First-principles data

| formula | system | method | remark | q(E<sub>F</sub> = E<sub>VBM</sub>), 4H-SiC [e] | q at E<sub>F</sub> = E<sub>CBM</sub> (4H-SiC) [e] |
|---|---|---|---|---|---|
| an O vacancy with added 2 H near the interface of SiO2 on the polar faces of 4H-SiC | 2.6 Å into the amorphous SiO2 from interface 1, the Si face, (0001), of 4H-SiC against SiO2 | HISS | one site in one model; shallow levels aren't counted; includes a wider rearrangement of the stack; its rebonding leaves an atom further out short of a bond | 2 | 0.00 |